Compound  Space group  Case  Functional  Remark  Result
N dangling bond (backed by two Si) with S in place of the N near the interface of nitrided SiO2 on Si(110)  -  d_int = 0.2 Å (in Si, from interface #2)  r²SCAN  one site in one model; shallow levels aren't counted  charge state stable for all Fermi levels in the Si band gap 0.00 e
CH3O on MeCp-covered Ru(0001) (MeCp coverage 1.9 nm⁻²)  -  A = 1.59 nm²  rev-vdW-DF2  -  Bader net charge Q_ads -0.53 e; ΔWF on adsorption -0.14 eV; upper end of the adsorbate's harmonic vibrational spectrum 2964 cm-1
HfZrO4 (HZO)  No. 7  yttrium–tantalum complex (Y_{Hf}–Ta_{Hf}), ordered alloy, ground-state structure in each charge state  HSE06  not checked against measurements  algebraically smallest eigenvalue of Pij, the elastic dipole tensor, in the 0 charge state (positive if the crystal expands) 1.9 eV; intermediate eigenvalue of the elastic dipole tensor in charge state 0 (positive for lattice expansion) 4.9 eV; P1 in the 0 charge state (elastic dipole principal values ordered P1 ≥ P2 ≥ P3, positive for dilatation of the crystal) 6.9 eV
bare W(110) slab  -  C atom (bonded to H, 2 C and Mg; one of 2 alike) of intact adsorbed MgCp2, coverage = 0.88/nm2  r2SCAN ΔSCF on r2SCAN+rVV10 geometries  its lab check passed, but had no case like this; partly dissociated, with a bond stretched by over 18%  C 1s binding energy (referenced to the Fermi level, calibrated to one measured line) 284.29 eV
amorphous gallium-zinc oxide (1:2 Ga:Zn)  -  O atom (bonded to 4 Zn; 3.31 Å from the defect) at interstitial H (charge -1; as a hydroxyl; nearest metals Zn at 2.4 Å, Zn at 2.6 Å, Zn at 2.6 Å, Zn at 2.6 Å and Zn at 2.7 Å)  r²SCAN  such values missed their lab check; a learned potential made the glass; metals trap two of the electrons, and in HSE06 such forms are almost never as stable as charge +1; includes a lasting rearrangement of the glass  ¹⁷O quadrupolar coupling constant C_Q 1.65 MHz; EFG asymmetry parameter η 0.33
S_ad on NiSi2(111) (Si termination)  -  2.0 S atoms per nm², energetically preferred site  rev-vdW-DF2  this method missed its lab check on pure metals  adsorption energy of S relative to H2S(g) − H2(g) (negative = exothermic) -1.04 eV
YAG garnet  -  iron at an interstitial site  DD-RSH-CAM  a lower state may be missing; this method missed its lab check on levels  zero-phonon transition energy for electron capture by the q = +3 defect 4.63 eV; relaxation energy for electron capture in charge state +3 1.29 eV; average phonon energy for electron capture in charge state +3 79 meV; lower limit on the Huang–Rhys factor for electron capture by a center of charge +3 16.4; classical activation energy for non-radiative electron capture by a centre of charge +3 2.16 eV; luminescence peak if a centre of charge +3 captures an electron radiatively 3.34 eV
Si on Hf's site near the interface of amorphous HfO2 on amorphous InGaZnO4  -  2.6 Å into the amorphous HfO2 from interface 1  HSE06  one site in one model; a metastable level; this method missed its lab check  Et − Ev (+1/0), a-InGaZnO4 1.31 eV
OH-terminated amorphous SiO2 (4.1 OH nm⁻²)  -  Cl atom (in Cl3Mo; bonded to Mo; accepting an H bond from O; one of 3 alike) of the adsorbed product of the step O-H* + O-MoCl4* → (O)2MoCl3* + HCl (earlier: MoCl5 binds at O-H and loses Cl as HCl), coverage = 0.69/nm2  HSE06 ΔSCF on r2SCAN+rVV10 geometries  its lab check passed, but had no case like this; one small patch, and a learned potential made the glass; the surface is metastable, as it has a lower form; the product may have lower forms  Cl 2p3/2 core ionization energy (relative to the vacuum level of the surface with no adsorbate, calibrated using one experimental peak) 204.96 eV
wurtzite ZnS with Cd on 41.7% of the cation sites  -  stress-free, one quasi-random Zn28Cd20S48 cell, uniform polarization reversal through the layered hexagonal structure  r2SCAN+rVV10  -  mean distance moved by the anions relative to the cations 1.614 Å; average effective charge carried by an anion during switching -1.98 e
aqueous conversion of [Ru(C2H3O2)2(OH)(H2O)3] (octahedral, doublet, ligand bound by 2 carboxyl O) to [Ru(C2H3O2)2(OH)(H2O)] (octahedral, doublet, ligand bound by 4 carboxyl O)  -  balanced by liquid water; ligand, in any protonation state: acetate  r2SCAN-D4/SMD//B3LYP-D4 with no outer waters  not checked against measurements  standard Gibbs free energy change at 25 °C 17.4 kJ mol⁻¹
monoclinic hafnium oxide  -  technetium-for-hafnium substitution, charge -2, spin 1/2, about C1 symmetry, nucleus: O with 3 Hf at 2.08 to 2.23 Å and 1 Tc at 2.27 Å, 2.27 Å from the atom with the most spin  r2SCAN on HSE06 geometries  in a test radical the isotropic part was over 25% off the all-electron value  ¹⁷O A_iso -11.3 MHz; ¹⁷O anisotropic HFCC A_aniso (A∥ = A_iso + 2A_aniso) -2.97 MHz